DFT results

[DFT (r2SCAN)] amorphous mixed oxide of indium, gallium and zinc in the atomic proportions 3:2:1, O atom (bonded to 1 In and 2 Ga; 3.41 Å from the defect) at interstitial H (charge +1; as a hydroxyl; nearest metals Ga at 2.4 Å, In at 2.5 Å, In at 2.8 Å, In at 2.9 Å and In at 3.0 Å) (remark: such values missed their lab check; a learned potential made the glass): ¹⁷O QCC (C_Q) = 5.03 MHz, EFG tensor asymmetry = 0.14
[HSE06 on r²SCAN geometries] a-In-Ga-O (cation ratio In:Ga = 1:2), O atom (bonded to 2 In and 1 Ga at 1.84 to 2.18 Å), non-defective cell, melt-quench realization 5 (remark: such values missed their lab check; a learned potential made the glass): ¹⁷O QCC (C_Q) = 6.28 MHz
[DFT (r2SCAN)] a-Ga-Zn-O (cation ratio Ga:Zn = 2:1), O atom (bonded to 2 Ga and 1 Zn at 1.82 to 1.92 Å), non-defective cell, melt-quench realization 8 (remark: such values missed their lab check; a learned potential made the glass): ¹⁷O QCC (C_Q) = 5.33 MHz, EFG tensor asymmetry = 0.22
[HSE06 on r²SCAN geometries] amorphous mixed oxide of indium, gallium and zinc in the atomic proportions 1:4:1, O atom (bonded to 1 In, 1 Ga and 1 Zn; 3.79 Å from the defect) at an O vacancy (charge +2; the missing O was bonded to 2 Ga and 1 Zn; nearest metals Ga at 1.9 Å, Zn at 2.1 Å, Ga at 2.6 Å, Ga at 3.4 Å and Ga at 3.4 Å) (remark: such values missed their lab check; a learned potential made the glass; includes a lasting rearrangement of the glass; the sign means little, as η is near 1): ¹⁷O QCC (C_Q) = -5.52 MHz
[DFT (r2SCAN)] a-In-Ga-O (cation ratio In:Ga = 1:5), O atom (bonded to 3 Ga at 1.85 to 1.93 Å) (the lower in coupling of 2 such), non-defective cell, melt-quench realization 8 (remark: such values missed their lab check; a learned potential made the glass): ¹⁷O QCC (C_Q) = 5.27 MHz, EFG tensor asymmetry = 0.17
[HSE06 on r²SCAN geometries] a-Ga-Zn-O (cation ratio Ga:Zn = 5:1), O atom (bonded to 2 Ga and 1 Zn at 1.81 to 1.94 Å) (the lower in coupling of 2 such), non-defective cell, melt-quench realization 5 (remark: such values missed their lab check; a learned potential made the glass; the sign means little, as η is near 1): ¹⁷O QCC (C_Q) = 5.03 MHz
[LAK on r²SCAN geometries] amorphous mixed oxide of indium, gallium and zinc in the atomic proportions 2:3:1, O atom (bonded to 1 In and 2 Ga; 3.40 Å from the defect) at an O vacancy holding one H (charge -1; as H on metal; the missing O was bonded to 1 In, 2 Ga and 1 Zn; nearest metals In at 1.6 Å, Ga at 2.0 Å, Ga at 2.1 Å, Zn at 2.7 Å and Ga at 3.5 Å) (remark: such values missed their lab check; a learned potential made the glass; it may ionize in a larger cell; metals trap two of the electrons, and in HSE06 such forms are almost never as stable as charge +1): ¹⁷O QCC (C_Q) = 4.42 MHz
[HSE06 on r²SCAN geometries] a-Ga-Zn-O (cation ratio Ga:Zn = 1:1), O atom (bonded to 2 Ga and 1 Zn; to 1 Ga and 2 Zn without the defect; 3.83 Å from the defect) at an O vacancy (charge +2; the missing O was bonded to 2 Ga and 1 Zn; nearest metals Ga at 2.0 Å, Ga at 2.1 Å, Zn at 2.1 Å, Ga at 2.2 Å and Ga at 3.2 Å) (remark: such values missed their lab check; a learned potential made the glass; includes a lasting rearrangement of the glass): ¹⁷O QCC (C_Q) = 6.02 MHz
[HSE06 on r²SCAN geometries] a-In-Ga-O (cation ratio In:Ga = 1:1), O atom (bonded to 3 Ga; 3.98 Å from the defect) at interstitial H (charge -1; as H on metal; nearest metals Ga at 1.5 Å, Ga at 1.7 Å, Ga at 2.9 Å, In at 3.0 Å and In at 3.3 Å) (remark: such values missed their lab check; a learned potential made the glass; usually not the lowest form at this charge): ¹⁷O QCC (C_Q) = 4.77 MHz
[HSE06 on r²SCAN geometries] a-In-Zn-O (cation ratio In:Zn = 2:1), O atom (bonded to 3 In and 1 Zn; 3.53 Å from the defect) at an O vacancy (charge 0; the missing O was bonded to 3 In and 1 Zn; nearest metals In at 1.6 Å, In at 2.1 Å, In at 2.4 Å, Zn at 2.7 Å and In at 3.7 Å) (remark: such values missed their lab check; a learned potential made the glass; it may ionize in a larger cell): ¹⁷O QCC (C_Q) = -1.42 MHz